Compound & Case & Functional & Remark & Result \\
\hline
amorphous HfO$_2$ slab terminated by 6.7 F per nm² & reaction Ru(tmm)(CO)3 → Ru(tmm)(CO)2* + CO (Ru(tmm)(CO)3 = tricarbonyl(trimethylenemethane)ruthenium) at a full inhibitor layer of butanethiol (bound by BuSH + F* → C4H9S* + HF; 4.2 per nm²), less one molecule per cell,, 1.19 nm² cell & r²SCAN+rVV10 & one patch of a glass that a learned potential made; the slab has a lower form & net Bader charge of the reacting F atom at the TS -0.74 e; net Bader charge of the reacting Ru atom at the TS 0.89 e; net Bader charge of the reacting C atom at the TS 1.14 e \\
amorphous Al$_2$O$_3$ with 7.2 OH/nm² & MoCl5 adsorbed on a full inhibitor layer of pinacolborane (bound by HBpin + H* → BC6H12O2* + H2; 2.7 per nm²), less one molecule per cell,, 1.11 nm² cell & optB88-vdW//r²SCAN+rVV10 & not checked against measurements; includes a rearrangement of the surface; one patch of a glass that a learned potential made; the slab has a lower form & molecular adsorption energy (negative if bound) -1.40 eV \\
clean W(110) & MoOCl4 adsorbed on a full inhibitor layer of butanethiol (bound by BuSH → C4H9S* + ½ H2; 6.1 per nm²), 1.48 nm² cell & transition-state theory on r²SCAN+rVV10 & not checked against measurements; each molecule is taken to wait as the bound ion; the adsorbed precursor is ionized, so this holds only at about one per cell; with estimated vibrations & E$_a$(molecular desorption, 400 °C) in the Arrhenius rate law 1.70 eV; log10 of the attempt frequency for molecular desorption in s⁻¹ at 400 °C 16.6; log10[k$_{des}$,mol (s⁻¹)] at 250 °C 0.2; log10[k$_{des}$,mol (s⁻¹)] at 400 °C 3.9; log10[k$_{des}$,mol (s⁻¹)] at 550 °C 6.2 \\
dried a-SiO$_2$ with strained, exposed Si sites and 1.4 free OH/nm² & reaction [C6H5N]H* + Ru(EtCp)2 → [C6H5N]Ru(EtCp)* + EtCpH (Ru(EtCp)2 = bis(ethylcyclopentadienyl)ruthenium) at a full inhibitor layer of aniline (bound by aniline → C6H6N* + H*; 1.4 per nm²), less one molecule per cell,, 1.45 nm² cell & r²SCAN+rVV10 & one patch of a glass that a learned potential made; the slab has a lower form & net Bader charge of the reacting N atom at the TS -1.60 e; net Bader charge of the reacting H atom at the TS 0.35 e; net Bader charge of the reacting Ru atom at the TS 0.75 e; net Bader charge of the reacting C atom at the TS -0.17 e \\
clean Cu(111) & reaction Ru(EtCp)2 → C14H17Ru* + H* (by C-H scission; Ru(EtCp)2 = bis(ethylcyclopentadienyl)ruthenium) at a full inhibitor layer of 1,3-diisopropylimidazol-2-ylidene (bound by IiPr → IiPr*; 1.3 per nm²), 1.48 nm² cell & rev-vdW-DF2//r²SCAN+rVV10 & not checked against measurements & apparent barrier (transition state vs. separated reactants) 1.72 eV; reaction barrier from the adsorbed state 2.40 eV; shift of the transition-state energy by the inhibitor, inhibited less uninhibited surface, each at its best site 1.38 eV; adsorbed-product state energy with respect to the isolated reactants 1.09 eV \\
amorphous Si$_3$N$_4$ surface with 4.3 F atoms and 4.3 NH groups per nm² & reaction N-H* + Ru(PhEt)(Et-chd) → N-Ru(Et-chd)(PhEt·H)* (Ru(PhEt)(Et-chd) = (1-ethyl-1,4-cyclohexadiene)(ethylbenzene)ruthenium), 1.16 nm² cell & rev-vdW-DF2//r²SCAN+rVV10 & r2SCAN+rVV10 missed its lab check on barriers; a higher saddle may lie on the way; a lower path may exist; its edge-sharing tetrahedra may be unusually reactive; one patch of a glass that a learned potential made; the slab has a lower form & apparent barrier (transition state vs. separated reactants) 1.40 eV \\
pristine TiN(100) & reaction [CH3O]* + Mo(CO)6 → [CH3O]Mo(CO)5* + CO at a full inhibitor layer of trimethoxy(phenyl)silane (bound by SiPh(OMe)3 → SiC8H11O2* + CH3O*; 1.1 per nm²), 1.78 nm² cell & rev-vdW-DF2//r²SCAN+rVV10 & not checked against measurements & adsorbed-product state energy with respect to the isolated reactants 0.73 eV \\
a-MoO$_3$ surface (4.1 OH nm⁻²) representing the native oxide of molybdenum & reaction [C5H4N]H* + MoCl5 → [C5H4N]MoCl4* + HCl at a full inhibitor layer of pyridine (bound by pyridine → C5H4N* + H*; 2.0 per nm²), 1.46 nm² cell & r²SCAN+rVV10 & not checked against measurements; may be too low, as electrons probably enter the slab's coarsely sampled conduction band; one patch of a glass that a learned potential made & reaction energy to the fully separated products, referenced to the separated reactants -1.74 eV \\
bare Ru(0001) & reaction Ru(acac)3 → C15H20O6Ru* + H* (by C-H scission; Ru(acac)3 = tris(acetylacetonato)ruthenium) at a full inhibitor layer of acetic acid (bound by AcOH → C2H3O2* + ½ H2; 7.6 per nm²), less one molecule per cell,, 1.57 nm² cell, gas at 10 Pa & transition-state theory on optB88-vdW//r²SCAN+rVV10 & not checked against measurements; assumes that the H is carried off; with estimated vibrations & log₁₀ of the net reaction rate per surface site (s⁻¹) at 150 °C, side reactions ignored -6.9; log₁₀ of the net reaction rate per surface site (s⁻¹) at 250 °C, side reactions ignored -6.8; log₁₀ of the net reaction rate per surface site (s⁻¹) at 350 °C, side reactions ignored -6.7 \\
amorphous-like RuO$_2$ layer on Ru(0001) with 3.8 surface OH per nm² (modelling Ru's native oxide) & reaction [C4H9S]* + HfCl4 → Cl* + [C4H9S]HfCl3 at a full inhibitor layer of butanethiol (bound by BuSH + OH* → C4H9S* + H2O; 3.8 per nm²), less one molecule per cell,, 1.57 nm² cell, gas at 10 Pa & transition-state theory on optB88-vdW//r²SCAN+rVV10 & not checked against measurements; from a constrained structure, not a true saddle; its electronic state is in doubt; one patch of a glass that a learned potential made; the reference layer relaxed to a lower form; with estimated vibrations & log10(k/s⁻¹) from the adsorbed state at 250 °C 7.9 \\
clean Mo(110) & reaction MoO2Cl2 → MoOCl2* + O* at a full inhibitor layer of butanethiol (bound by BuSH → C4H9S* + ½ H2; 5.9 per nm²), less one molecule per cell,, 1.54 nm² cell & r²SCAN+rVV10 & not checked against measurements; from a constrained structure, not a true saddle; the top may be a constrained point on the way into the layer & apparent barrier (transition state vs. separated reactants) -0.80 eV; shift of the transition-state energy by the inhibitor, inhibited less uninhibited surface, each at its best site 4.36 eV \\
Si(100)-(2×1), with one Cl on each dimer atom & reaction Mo(PhEt)2 → Mo(PhEt)* + PhEt (Mo(PhEt)2 = bis(ethylbenzene)molybdenum), 1.18 nm² cell & r²SCAN+rVV10 & this method missed its lab check on barriers; a lower path may exist; an electron probably moves on adsorption; from a constrained structure, not a true saddle; its electronic state is in doubt & reaction barrier from the adsorbed state 2.25 eV \\
clean Ir(111) & reaction HfCp(NMe2)3 → C11H22HfN3* + H* (by C-H scission; HfCp(NMe2)3 = (cyclopentadienyl)tris(dimethylamido)hafnium), 1.02 nm² cell, gas at 10 Pa & transition-state theory on optB88-vdW//r²SCAN+rVV10 & r2SCAN+rVV10 missed its lab check on sticking probabilities; crowded by its periodic images & common logarithm of the rate coefficient for the reverse process (per second) at 250 °C 5.3; log10 of the reaction probability per surface collision at 250 °C 0.0 \\
hydroxylated m-ZrO$_2$($\bar{1}$11) slab carrying 4.5 bridging OH per nm² & reaction O-H* + Ru(acac)3 → O-Ru(acac)2* + Hacac (Ru(acac)3 = tris(acetylacetonato)ruthenium), 1.33 nm² cell & r²SCAN+rVV10 & - & product-state length of the newly formed Ru–O bond 1.88 Å \\
amorphous InGaZnO4 with 6.9 OH per nm² & reaction O-H* + RuO4 → O-RuO3(OH)*, 1.16 nm² cell, gas at 10 Pa & transition-state theory on r²SCAN+rVV10 & this method missed its lab check on sticking probabilities; one patch of a glass that a learned potential made; the slab has a lower form; with estimated vibrations & lg(A/s⁻¹) for the forward reaction of the adsorbed reactant, T = 250 °C 12.9; log10(k/s⁻¹) from the adsorbed state at 250 °C 2.0 \\
pristine NiAl(110) & bis(ethylcyclopentadienyl)ruthenium adsorbed on a full inhibitor layer of aniline (bound by aniline → C6H6N* + ½ H2; 4.3 per nm²), less one molecule per cell,, 0.92 nm² cell & rev-vdW-DF2//r²SCAN+rVV10 & not checked against measurements; crowded by its periodic images & molecular adsorption energy (negative if bound) -0.77 eV \\
(0001)-oriented 4H-SiC whose topmost Si atoms each carry one chemisorbed H & reaction Si-H* + MoF6 → Si-F* + MoHF5, 0.98 nm² cell, gas at 10 Pa & transition-state theory on optB88-vdW//r²SCAN+rVV10 & r2SCAN+rVV10 missed its lab check on sticking probabilities; an electron probably moves on adsorption; on the hexagonally stacked one of this polytype's two terraces & Arrhenius activation energy for reaction from the adsorbed state (250 °C) 1.34 eV; log10(k/s⁻¹) from the adsorbed state at 250 °C -1.8 \\
clean distorted cubic-phase TaN(100) & reaction [C2H3O2]* + MoO2Cl2 → Cl* + [C2H3O2]MoO2Cl* at a full inhibitor layer of acetic acid (bound by AcOH → C2H3O2* + ½ H2; 5.2 per nm²), 1.54 nm² cell, gas at 10 Pa & transition-state theory on r²SCAN+rVV10 & not checked against measurements; an unconfirmed saddle; the adsorbed precursor is ionized, so this holds only at about one per cell; the ideal slab's distortion is peculiar to this cell; with estimated vibrations & Arrhenius activation energy for reaction from the adsorbed state (400 °C) 1.04 eV; lg(A/s⁻¹) for the forward reaction of the adsorbed reactant, T = 400 °C 10.7; log10(k/s⁻¹) from the adsorbed state at 400 °C 2.9; log10(forward TOF / s⁻¹) at 400 °C, without the back reaction -2.2 \\